Simulation summary

Compound & Symmetry & Case & Theory & Formation enthalpy [eV per atom] \\
\hline
Au2RuO3 & C2/m & - & r2SCAN & -0.4 \\
rhombohedral ordered Hf0.5Zr1.5C & R3m & - & r2SCAN & -0.7 \\
VNi6Si & P4/mmm & - & r2SCAN & -0.3 \\
Mo7B2 & Pmmn & - & r2SCAN & -0.2 \\
monoclinic GaZr3N5 & C2/m & - & r2SCAN & -1.5 \\
monoclinic Sn2(PO4)F & P2_1/c & - & r²SCAN+rVV10 & -2.1 \\
tetragonal Nb9In22Si4 & P4/mbm & no spin & r2SCAN & -0.2 \\
monoclinic PrZn3GaN4 & P2_1/m & no spin & r2SCAN & -0.5 \\
Y2SbTe2 & Ibam & - & r2SCAN & -1.4 \\
trigonal LiCaCuS2 & P3m1 & - & r2SCAN & -1.5 \\
K4Ba4Ti3SnRu4O24 & P-43m & - & r2SCAN & -2.3 \\
Al2HfSe5 & P21/m & - & r²SCAN+rVV10 & -1.2 \\